DFT results

crystal & symmetry & system & functional & remark & result \\
\hline
Ba$_4$GeTeIBr & Imma & Imma ordering, 100% unlike pairs & PBEsol & - & ΔE relative to the P2/m configuration 4.835 meV atom⁻¹; reciprocal of the direction-averaged inverse hole effective mass 0.488 m0 \\
Pb$_4$SSe$_2$Te & Imma & Imma ordering, 46% unlike pairs & r²SCAN & - & ΔE relative to the P2/m configuration -0.012 meV atom⁻¹ \\
ordered CdHf$_{0.5}$Zr$_{0.5}$N$_{2}$ & Imma, #74 & Imma-type order, 46% pairs of dissimilar atoms & LDA & doubtful: it includes the strain energy of another functional's geometry & ΔE relative to the P2/m configuration 4.867 meV atom⁻¹ \\
Ga2SeS & P21/m & - & MACE-MPA-0+D3(BJ) (machine-learned potential) & - & ΔE relative to the P2/m configuration -3.913 meV atom⁻¹ \\
ordered Sc$_{0.625}$Ga$_{0.375}$N & C222 & - & RPA@r2SCAN & - & ΔE relative to the P2/m configuration 8.985 meV atom⁻¹ \\
Sn$_2$AgScSe$_4$ & P-1 & P-1 configuration & BLYP & doubtful: it includes the strain energy of another functional's geometry & ΔE relative to the P2/m configuration -36.23 meV atom⁻¹ \\
Sn$_2$CdPbSe$_4$ & Cmmm & - & PET-MAD-S 1.6 (machine-learned potential) & - & ΔE relative to the P2/m configuration -13.87 meV atom⁻¹ \\
ordered Sc$_{0.75}$Al$_{0.25}$N & R-3m & - & optB88-vdW & - & ΔE relative to the P2/m configuration -35.77 meV atom⁻¹ \\
SrCd2YTe4 & Cmmm & - & r2SCAN-L & doubtful: it includes the strain energy of another functional's geometry & ΔE relative to the P2/m configuration -64.24 meV atom⁻¹ \\
Mg3Y2Lu2Co2 & C2/m & C2/m order with 75% unlike pairs & HSE06 & doubtful: it includes the strain energy of another functional's geometry & ΔE relative to the P2/m configuration -4.772 meV atom⁻¹ \\
Pt$_2$SnZrSe$_8$ & Pm & - & PET-OMat-S (machine-learned potential) & doubtful: it includes the strain energy of another functional's geometry & ΔE relative to the P2/m configuration -22.84 meV atom⁻¹ \\
Sn$_2$MgSrSe$_4$ & Cmmm & - & r²SCAN & - & ΔE relative to the P2/m configuration -64.26 meV atom⁻¹ \\
MnFe2SiGe & Pmm2 & - & PET-OMat-S (machine-learned potential) & - & ΔE relative to the P2/m configuration -0.581 meV atom⁻¹ \\
HgSn$_2$PbSe$_4$ & Imma & Imma ordering, 46% unlike pairs & HSEsol & doubtful: it includes the strain energy of another functional's geometry & ΔE relative to the P2/m configuration -0.083 meV atom⁻¹ \\
Bi$_2$NaLiTe$_4$ & Cmmm & - & LDA & doubtful: it includes the strain energy of another functional's geometry & ΔE relative to the P2/m configuration 93.08 meV atom⁻¹ \\
CoPtSe4 & P2/c & - & HSE06 & doubtful: it includes the strain energy of another functional's geometry & ΔE relative to the P2/m configuration -0.412 meV atom⁻¹ \\
PtLa$_4$SeS$_2$ & Imma & Imma ordering, 46% unlike pairs & HISS+SOC & doubtful: it includes the strain energy of another functional's geometry & ΔE relative to the P2/m configuration 0.534 meV atom⁻¹ \\
ScY$_2$LaP$_4$ & Imma & Imma ordering, 46% unlike pairs & r²SCAN & - & ΔE relative to the P2/m configuration 0.026 meV atom⁻¹ \\
Ag$_3$Rb$_2$KO$_6$ & C2/m & C2/m ordering, 67% unlike pairs & PBEsol & - & ΔE relative to the P2/m configuration 0.138 meV atom⁻¹ \\
BiSnAg$_2$Te$_4$ & Cmmm & - & PET-MAD-S 1.6 (machine-learned potential) & - & ΔE relative to the P2/m configuration 64.79 meV atom⁻¹ \\
CaSrBa$_2$S$_4$ & Cmmm & - & PET-OMat-S+D3(BJ) (machine-learned potential) & - & ΔE relative to the P2/m configuration 45.95 meV atom⁻¹ \\
CaLaY2Te4 & Imma & Imma order with 46% unlike pairs & HSE06 & doubtful: it includes the strain energy of another functional's geometry & ΔE relative to the P2/m configuration 0.083 meV atom⁻¹ \\
Ni2Co3RuSi4 & C2/m & - & GFN1-xTB (tight binding) & - & ΔE relative to the P2/m configuration -59.69 meV atom⁻¹ \\
PtTiO$_4$ & Immm & - & r²SCAN & doubtful: it includes the strain energy of another functional's geometry & ΔE relative to the P2/m configuration 9.867 meV atom⁻¹ \\